Calculated properties

| compound | symmetry | case | method | remark | result |
|---|---|---|---|---|---|
| Al23SnB8N32 | P1 | - | HSE06 | - | calculated energy gap 2.0 eV |
| PdPt2Ag12Au21 | Pmmm | (101) face | RPBE | - | E_surf 0.8 J m-2 |
| Nb2AuSi2Sb2 | P-4m2 | - | r²SCAN | - | magnetization M 0.0 μ_B/atom |
| Cd2Al2Te5 | C2 | (001) face | r²SCAN+rVV10 | - | ionization potential (IP) 5.6 eV |
| NaLiSn2N2 | Pmc2_1 | - | r²SCAN+rVV10 | - | V/N 16 Å³/atom |
| CsTi24B24O8N8 | P-6m2 | - | r²SCAN+rVV10 | - | mass density 4.38 g/cm^3; decomposition energy ΔEd (compound minus competing phases) 32 meV per atom; energy of cohesion 6.84 eV per atom; D(EF) 0.17 per eV per atom |
| Li2Tl3AgIn6Se12 | C2/m | - | HSE06 | - | calculated energy gap 0.8 eV |
| Ti6Ru7Be | R-3 | (3-1-21) face | r²SCAN | - | E_surf 2.9 J m-2 |
| Ni5Al4Sb2 | P-3m1 | (0001) face, slab: large | r²SCAN | - | chlorine adsorption energy calculated with the r²SCAN functional 0.23 eV |
| Sc4C2SBr | R-3m | - | r²SCAN | - | V/N 16 Å³/atom |
| NaCoTiO4 | P-1 | - | r²SCAN | - | mass density 4.04 g/cm^3; decomposition energy ΔEd (compound minus competing phases) 30 meV per atom; energy of cohesion 5.45 eV per atom |
| In5Os(BO3)6 | P-1 | - | r²SCAN | - | bulk modulus 183 GPa |
| LaBiO3 | R3c | - | r²SCAN | - | bulk modulus 45 GPa |
| Zr2NiSi4SbTe | I4mm | (001) face | r²SCAN | on the Sb side of (001), next to Sb | r2SCAN H2(g) dissociative chemisorption barrier 1.1 eV; energy of the H2 dissociation transition state with the r2SCAN functional 1.10 eV; r²SCAN co-adsorption energy of adjacent H2 fragments 0.20 eV |
| Pd2GaAlOs4As4Te6 | P-1 | - | r²SCAN+rVV10 | - | formation energy per atom -0.3 eV per atom |
| Na2CaOs4P4 | I4/mmm | - | HSE06 | - | calculated energy gap 0.0 eV |
| Cu3SbTe4 | I-42m | - | r²SCAN | - | formation energy per atom -0.1 eV per atom |
| V3B4 | Immm | - | r²SCAN | - | surface energy γ of the lowest-energy face in its most stable termination at the boron-rich limit 3.05 J m-2; work function of the most stable termination of the lowest-energy surface in the B-rich limit 4.72 eV |
| LuVO3 perovskite | - | neutral Lu vacancy | r²SCAN | - | change in total cell magnetization due to one vacancy -3 μ_B |
| ThAu2InAl | P4/nmm | - | r²SCAN | - | V/N 22 Å³/atom |
| Be4B6O13 | R3m | - | HSE06 | - | calculated minimum direct energy gap 8.67 eV; mass density 2.94 g/cm^3; decomposition energy ΔEd (compound minus competing phases) 44 meV per atom |
| Cu4In3Si4BS16 | P-4 | - | r²SCAN | - | bulk modulus 50 GPa |
| CrVN2 | P-6m2 | - | r²SCAN | - | calculated energy gap 0.0 eV |
| GdNi7O12 | Im-3 | - | r²SCAN | - | mass density 6.87 g/cm^3; energy of cohesion 4.92 eV per atom; D(EF) 0.15 per eV per atom |